ordered Al0.5Ga1.5S2Se (Cm) was studied in DFT-PBEsol, where its hole mass (harmonic mean over directions) equals 0.668 m_e, its shear modulus (Hill average) equals 18.87 GPa, its Young's modulus (Hill average) equals 46.36 GPa, its highest zone-centre vibration of the computed cell equals 457.5 cm⁻¹, its energy of mixing from Ga2S2Se and Al2S2Se in the I41md structure equals 1.105 meV/atom and its Poisson's ratio (Hill average) equals 0.228.
Within DFT (LDA), CuC4NH3I (P-1) (remark: doubtful) is found to have a hole mass (harmonic mean over directions) of 2.350 m_e.
Within mTASK, ordered AlP0.25As0.5Sb0.25 (I-4) is found to have a hole mass (harmonic mean over directions) of 0.314 m_e.
An isolated sheet of CdCl2-type nickel dioxide (4-layer slab) was studied in TASK, where its hole mass (harmonic mean over directions) equals 3.260 m_e.
Within DFT-PBEsol, ordered Mg0.4Zn0.6S0.2Se0.8 (P1) is found to have a hole mass (harmonic mean over directions) of 0.351 m_e, a shear modulus (Hill average) of 22.30 GPa, a Young's modulus (Hill average) of 59.50 GPa, a highest zone-centre vibration of the computed cell of 331.4 cm⁻¹, an energy of mixing from Zn5SSe4 and Mg5SSe4 in the I-4 structure of 14.08 meV/atom and a Poisson's ratio (Hill average) of 0.334.
Within DFT (r2SCAN), ThCsS2F (P21/m) (remark: doubtful) is found to have a hole mass (harmonic mean over directions) of 2.526 m_e.
Within mBEEF, Y4N2S2Se (C2/m) is found to have a hole mass (harmonic mean over directions) of 0.634 m_e.
Within MVS, AgLi2AsSe2S2 (Fmm2) is found to have a hole mass (harmonic mean over directions) of 1.291 m_e.
Cs3K3Te2SSe3 (R3) was studied in DFT (r2SCAN), where its hole mass (harmonic mean over directions) equals 2.567 m_e, its shear modulus (Hill average) equals 6.65 GPa, its Young's modulus (Hill average) equals 17.20 GPa, its energy of mixing from CsKTeSe and CsKSSe in the P3m1 structure equals 5.955 meV/atom, its Poisson's ratio (Hill average) equals 0.293 and its longitudinal speed of sound in a polycrystal equals 2.599 km/s.
tristrontium aluminate (Sr3Al2O6) (I4/mmm) was studied in PBEsol+D3(BJ), where its hole mass (harmonic mean over directions) equals 1.055 m_e.
W2Mo3S6Se4 (Cm) was studied in optB88-vdW, where its hole mass (harmonic mean over directions) equals 0.800 m_e.
An isolated sheet of ordered Zr0.5Ti0.5I2 (Cm) (number of layers: 1) was studied in rVV10, where its hole mass (harmonic mean over directions) equals 2.016 m_e.
Within DFT (r2SCAN), Ag2HgGeS2Se2 (Fmm2) (remark: doubtful: the gap is so narrow that the bands may be inverted) is found to have a hole mass (harmonic mean over directions) of 0.141 m_e.
Within DFT-PBEsol, Cu2CdGeS3Se (Cm) (remark: doubtful: the gap is so narrow that the bands may be inverted) is found to have a hole mass (harmonic mean over directions) of 1.045 m_e.
VNbIn2O8 (I-4) was studied in DFT-PBEsol, where its hole mass (harmonic mean over directions) equals 1.905 m_e and its highest zone-centre vibration of the computed cell equals 794.2 cm⁻¹.
Within DFT (r2SCAN), KMgSbBr6 (P312) (remark: doubtful) is found to have a hole mass (harmonic mean over directions) of 6.205 m_e.
Within DFT (r2SCAN), a sheet of SnGeSTe (Pm) (2 layers) is found to have a hole mass (harmonic mean over directions) of 0.214 m_e.
Ga4BP5 (R3m) was studied in DFT (r2SCAN), where its hole mass (harmonic mean over directions) equals 0.233 m_e.
Within DFT (LDA), InTlCl6 (C2) (remark: doubtful) is found to have a hole mass (harmonic mean over directions) of 2.272 m_e.
K2Li4SbAs (Pmm2) was studied in TASK (remark: doubtful), where its hole mass (harmonic mean over directions) equals 0.525 m_e.
Within DFT (r2SCAN), Pb4Ag3LiTe4F4 (I-42m) is found to have a hole mass (harmonic mean over directions) of 0.415 m_e and an energy of mixing from AgPbTeF and LiPbTeF in the P4/nmm structure of -0.937 meV/atom.
Within hybrid DFT (HSE06), In2ZrCl6 (C2/m) (remark: doubtful) is found to have a hole mass (harmonic mean over directions) of 0.932 m_e.
A sheet of NaTaBr6 (C2/m) (1 layer) was studied in SG4, where its hole mass (harmonic mean over directions) equals 2.267 m_e.
Within HSEsol, AuAgCs2F6 (I4/mmm) is found to have a hole mass (harmonic mean over directions) of 1.520 m_e.
Within DFT (LDA), ordered Cd0.2Zn0.8S0.4Se0.6 (R3m) is found to have a hole mass (harmonic mean over directions) of 0.216 m_e.
Within SG4, Pb2CN2BrCl (Cm) is found to have a hole mass (harmonic mean over directions) of 0.621 m_e, a highest zone-centre vibration of the computed cell of 1987 cm⁻¹ and an energy of mixing from Pb2CN2Cl2 and Pb2CN2Br2 in the C2/m structure of 2.518 meV/atom.
Within DFT (r2SCAN), SiCN2 (Pmn21) is found to have a hole mass (harmonic mean over directions) of 0.586 m_e and an energy of mixing from CN and SiN in the Pnnm structure of 246.9 meV/atom.
BaHSeI (Cmc21) was studied in DFT-PBEsol, where its hole mass (harmonic mean over directions) equals 1.740 m_e.
An isolated sheet of boron monoselenide (BSe) (Fmm2) (4-layer slab) was studied in DFT (LDA), where its hole mass (harmonic mean over directions) equals 4.093 m_e.
Within AM05, ordered SrMg1.5Cd0.5SbBi (Cm) is found to have a hole mass (harmonic mean over directions) of 0.130 m_e.
V2Ag3LiK2O8 (P-4) was studied in optB88-vdW (remark: doubtful), where its hole mass (harmonic mean over directions) equals 1.759 m_e.
ordered Ba2SiTe3.5S0.5 (Pm) was studied in DFT (LDA), where its hole mass (harmonic mean over directions) equals 0.935 m_e.